CsScMo2O8 (space group P-3m1) / DFT-LDA (remark: doubtful: it includes the strain energy of another functional's geometry) / formation energy -2.69 eV/atom
rhombohedral ordered InSe0.5S0.5 (space group R3m) / DFT-LDA (remark: doubtful: it includes the strain energy of another functional's geometry) / formation energy -0.55 eV/atom
InGaAl2O6 (space group Cm) / MACE-MPA-0+D3(BJ) (machine-learned potential) / formation energy -2.44 eV/atom
orthorhombic AuCuSn8 (space group C222) / r2SCAN meta-GGA (remark: doubtful: it includes the strain energy of another functional's geometry) / formation energy 0.09 eV/atom
orthorhombic ordered W0.5Mo0.5N (space group Pmm2) / r2SCAN meta-GGA / formation energy -0.29 eV/atom
SnGe4Si (space group Imm2) / DFT (PBE) (remark: doubtful: it includes the strain energy of another functional's geometry) / formation energy 0.08 eV/atom
η-AuSn4 (space group Ccce) / RPBE (remark: doubtful: it includes the strain energy of another functional's geometry) / formation energy -0.02 eV/atom [lab value: AuSn4 (η, PtSn4 type, Aea2): formation enthalpy = -39.5 kJ/mol]
monoclinic ordered Hf0.5Ti0.5SSe (space group Cm) / DFT-LDA (remark: doubtful: it includes the strain energy of another functional's geometry) / formation energy -1.47 eV/atom